Calculated properties

## hydroxylated (0001) surface of α-Al₂O₃ at a bridging OH coverage of 15.3 nm⁻², band of the O-H stretch of hydrogen-bonded OH bonded to two Al (one mode per cell) at the reacting site after the step O-H* + SiMe2(NMe2)2 → O-SiMe2(NMe2)* + HNMe2, cell area 1.4 nm²
rev-vdW-DF2 results
remark: not checked against measurements; the product may have lower forms
infrared intensity (per cell, field normal to the surface): 480 km/mol

## 4H-SiC (space group P6₃mc) in which Al replaces 2.08% of the Si atoms (1.0×10²¹ cm⁻³), ordered neutral h-site dopants, 4 C neighbors, undoped-host lattice (r2SCAN), site sym. 3m, w/o SOC
HSE06 on r2SCAN geometries results
remark: this method missed its lab check; another form is close in energy, and other methods may prefer it
optical effective mass along c (undoped host with as many holes in rigid bands): 0.959 m_e
optical effective mass perpendicular to c (undoped host with as many holes in rigid bands): 1.08 m_e

## carbon dangling bond with three silicon back bonds near the interface between SiO₂ and the polar surfaces of 4H-SiC, 0.8 Å into the 4H-SiC from interface 2, the C face, (000-1), of 4H-SiC against SiO2, total charge 0, reaction: C• + HF → C-F + H
r2SCAN+rVV10 results
remark: one path at one site in one model; not checked against measurements
forward barrier: 3.12 eV
reverse barrier: 0.60 eV
reaction energy (final less initial state): 2.52 eV

## an O vacancy holding one H in amorphous In-Zn oxide (In:Zn = 1:2), 21 sampled sites that can trap electrons, Fermi level at the conduction band minimum
HISS results
remark: a learned potential made the glass; not checked against measurements
share of sites whose stable charge is +1: 100 %

## H₃PO₂ in aqueous solution, singlet, protonated at O; ligand, in any protonation state: hypophosphite
ωB97M-V/SMD//B3LYP-D4 with 12 explicit outer waters results
mean total intrinsic atomic orbital charge on the outer waters: -0.03 e

## surface reaction O₂(ad) → 2 O(ad) on Ir(111) with coadsorbed acetylacetonate (acac) at 3.1 nm⁻², 1.61 nm² cell, acac: acetylacetonate
harmonic transition-state theory on rev-vdW-DF2 results
remark: this method missed its lab check on clean surfaces' barriers; the layer rearranges into a lower form than its reference; the layer has a lower arrangement that the search missed; the barrier may be far too high, as the path may not begin at the reactant's lowest pose; counts from the reactant's rearranged layer; the top may be too high, as its layer is in a higher form than the reactant's; the search may have missed a lower arrangement of the layer
log10 of the backward rate constant in s⁻¹ (300 °C, per site at unit coverages): -9.4

## amorphous SiO₂ with 4.1 OH per 100 Å² of surface, reaction O-[C3H9Si]* + InCp → O-In* + [C3H9Si]C5H5 (InCp = (cyclopentadienyl)indium) at a full inhibitor layer of (dimethylamino)trimethylsilane (bound by SiMe3(NMe2) + H* → SiC3H9* + C2H7N; 2.8 per nm²), less one molecule per cell,, cell footprint 1.45 nm², gas pressure set to 10 Pa
transition-state theory on rev-vdW-DF2//r2SCAN+rVV10 results
remark: not checked against measurements; one patch of a glass that a learned potential made; the slab has a lower form; with estimated vibrations
log10 of the rate constant of the reaction from the adsorbed state in s⁻¹ (250 °C): -11.5

## gas-phase reaction e + CH₂FO → CH₂F + O⁺ + 2e, parent molecule: fluoromethoxy radical
B2GP-PLYP-D3(BJ)//ωB97X-D3(BJ) results
remark: not checked against measurements
thermochemical threshold energy at 0 K: 17.87 eV

## SiHCl2 adsorbed on Mo/Si-terminated tetragonal MoSi2(110)
r2SCAN+rVV10//rev-vdW-DF2 results
remark: the same calculation in rev-vdW-DF2 missed its lab check
formation energy (against HCl(g), SiH4(g) and H2(g)): -3.00 eV

## bare Mo(110) surface, surface Mo atom (bonded to 10 Mo, and to N and Si of the adsorbate; 0.1 Å above the adsorbate-free surface's top heavy atom) beside intact adsorbed SiH3(NiPr2), coverage 0.89 × 10¹⁴ cm⁻²
r2SCAN+rVV10 results
remark: at best metastable, as a reacted form is lower
shortest bond length Mo-Mo: 2.70 Å
longest bond length Mo-Mo: 3.20 Å
bond length Mo-N (to the adsorbate): 2.43 Å
bond length Mo-Si (to the adsorbate): 2.78 Å

## reaction Al(CH3CH(CH2)CH3)(iPr-amd)* → Al(CH3CH(CH2)CH3)* + iPr-amd* on Al/Ni-terminated NiAl(110), iPr-amd: N,N'-diisopropylacetamidinate
RPBE//rev-vdW-DF2 results
remark: this method puts whole depositions too far uphill
reaction energy (each species adsorbed separately): 0.32 eV

## amorphous Ga-Zn oxide (Ga:Zn = 2:1), 96 O atoms, defect-free, quenched sample 2
DFT (r2SCAN) results
remark: not checked against measurements; a learned potential made the glass
mean initial-state O 1s binding-energy shift (of the 34 bonded to 2 Ga and 1 Zn, relative to the mean of all): -0.05 eV
mean initial-state O 1s binding-energy shift (of the 10 bonded to 2 Ga and 2 Zn, relative to the mean of all): 0.28 eV
mean initial-state O 1s binding-energy shift (of the 28 bonded to 3 Ga, relative to the mean of all): 0.26 eV
mean initial-state O 1s binding-energy shift (of the 13 bonded to 1 Ga and 2 Zn, relative to the mean of all): -0.41 eV
mean initial-state O 1s binding-energy shift (of the 5 bonded to 1 Ga and 3 Zn, relative to the mean of all): -0.33 eV

## amorphous oxide with a metal composition of In:Ga:Zn = 2:3:1, O atom (bonded to 1 In and 2 Ga; 2.38 Å from the defect) at interstitial H (charge -1; as H on metal; nearest metals In at 1.8 Å, Ga at 1.8 Å, Zn at 2.8 Å, Ga at 3.0 Å and In at 3.1 Å)
DFT (r2SCAN) results
remark: such values missed their lab check; a learned potential made the glass; usually not the lowest form at this charge
quadrupole coupling C_Q of ¹⁷O: 5.95 MHz
field-gradient asymmetry η: 0.64

## gaseous Mo(CO)2(PMe3), name: dicarbonyl(trimethylphosphine)molybdenum
ωB97M-V//ωB97X-D3(BJ) results
remark: not checked against measurements
vertical ionization energy: 6.74 eV
adiabatic ionization energy: 6.34 eV
vertical electron affinity: 0.64 eV
adiabatic electron affinity: 0.69 eV
anion vertical detachment energy: 0.73 eV

## ZrCp(NMe2)3 adsorbed on Si(110), with one H on each top Si atom, coverage 0.80 per nm², intact
ωB97M-V//r2SCAN+rVV10 results
remark: not checked against measurements
adsorption energy (negative if bound): -0.73 eV

## non-crystalline Si₄O₅N₂, one H2 molecule, static, min.-energy site, 1 cell, d(center–nearest atom) = 3.17 Å in pristine glass, min. contact d(H···O) = 2.89 Å
r2SCAN+rVV10 results
remark: a learned potential made the glass
Bader charge of the molecule: 0.00 e
bond length in the molecule: 0.747 Å
largest displacement of an atom of the glass: 0.01 Å
strain energy of the glass: 0.00 eV

## a-InGaZnO₄ obtained at a quenching rate of 270 K ps⁻¹, O atom (bonded to 2 In and 1 Ga; 3.93 Å from the defect) at an O vacancy holding one H (charge +1; as H on metal; the missing O was bonded to 1 In and 3 Zn; nearest metals Zn at 1.9 Å, Zn at 1.9 Å, Zn at 2.3 Å, In at 2.4 Å and Ga at 3.6 Å)
HSE06 on r2SCAN geometries results
remark: such values missed their lab check; a learned potential made the glass
quadrupole coupling C_Q of ¹⁷O: 5.24 MHz

## gaseous HfCl2(OH)2, name: dichlorodihydroxohafnium
binary-encounter-Bethe (BEB) theory on Hartree-Fock orbitals with an ωB97M-V threshold results
remark: not checked against measurements; Hartree-Fock's electronic state may differ from DFT's
total electron-impact ionization cross section at 100 eV: 12.8 Å²
total electron-impact ionization cross section at 200 eV: 10.4 Å²
total electron-impact ionization cross section at 500 eV: 6.23 Å²
total electron-impact ionization cross section at 1000 eV: 3.81 Å²

## gas-phase ion-pair formation e⁻ + Ru(PhEt)(C4H6) → Ru(C4H6)⁻ + PhEt⁺ + e⁻, PhEt: ethylbenzene, ligand: butadiene
ωB97M-V//ωB97X-D3(BJ) results
remark: not checked against measurements
thermochemical threshold energy at 0 K: 11.40 eV

## amorphous Ga-Zn oxide (Ga:Zn = 5:1), O atom (neighbours Ga at 1.77 Å (which has 3 O), Ga at 1.89 Å (5 O); 2.58 Å from the defect) at an O vacancy holding one H (charge 0; as H on metal; the missing O was bonded to 3 Ga; nearest metals Ga at 1.7 Å, Ga at 1.8 Å, Ga at 2.4 Å, Ga at 3.4 Å and Ga at 3.7 Å)
LAK on r2SCAN geometries results
remark: not checked against measurements; a learned potential made the glass; this form is never the stable one in HSE06
isotropic ¹⁷O hyperfine coupling: -29.3 MHz
principal ¹⁷O hyperfine value (smallest in size): -6.7 MHz
principal ¹⁷O hyperfine value (middle in size): -7.9 MHz
principal ¹⁷O hyperfine value (largest in size): -73.1 MHz

## NH₂/NH-terminated a-Si₃N₄ (4.3 NH₂ nm⁻², 4.3 NH nm⁻²), surface N atom (bonded to 2 H and Si, and to B of the adsorbate; 0.9 Å below the adsorbate-free surface's top heavy atom) beside reacted B2H6 (rearranged), coverage 0.86 × 10¹⁴ cm⁻²
PBEsol ΔSCF on r2SCAN+rVV10 geometries results
remark: its lab check passed, but had no case like this; one small patch, and a learned potential made the glass; the surface is metastable, as it has a lower form; other products may be lower
core-level N 1s binding energy (from the vacuum level of the adsorbate-free surface, calibrated to one measured line): 403.98 eV
core-level N 1s binding-energy shift (relative to the substrate's own line): 2.81 eV

## non-crystalline In-Ga oxide of metal composition In:Ga = 3:1, In atom (neighbours O at 2.09, 2.13, 2.17, 2.17 and 2.22 Å; nearest metal In at 3.23 Å; 2.77 Å from the defect) at an O vacancy (charge +2; the missing O was bonded to 3 In; nearest metals In at 2.3 Å, In at 2.4 Å, In at 2.5 Å, In at 2.8 Å and Ga at 3.7 Å)
HSE06 on r2SCAN geometries results
remark: such values missed their lab check, which had only other elements; a learned potential made the glass
quadrupole coupling C_Q of ¹¹⁵In: 264 MHz
field-gradient asymmetry η: 0.84

## bare monoclinic ZrO2(-111), surface Zr atom (bonded to 6 O, and to C of the adsorbate; 1.5 Å below the adsorbate-free surface's top heavy atom) beside intact adsorbed HfCp(NMe2)3, coverage 0.75 per nm²
PBEsol ΔSCF on r2SCAN+rVV10 geometries results
remark: its lab check passed, but had no case like this; its calibration, in a metal, may not carry over; less sure for a transition metal in a compound
core-level Zr 3d5/2 binding energy (from the vacuum level of the adsorbate-free surface, calibrated to one measured line): 186.37 eV

## BaIn in Cmcm, #63, relaxed using the r2SCAN functional, c the shortest axis and b the longest
r2SCAN + Boltzmann transport with a constant mean free path results
remark: not checked against measurements
transverse orbital magnetoresistance Δρ/ρ (averaged over three axes, with field times mean free path at 100 T nm): 3.4 %
transverse orbital magnetoresistance Δρ/ρ (averaged over three axes, with field times mean free path at 1000 T nm): 100 %
longitudinal orbital magnetoresistance Δρ/ρ (averaged over three axes, with field times mean free path at 100 T nm): 1.4 %
longitudinal orbital magnetoresistance Δρ/ρ (averaged over three axes, with field times mean free path at 1000 T nm): 19 %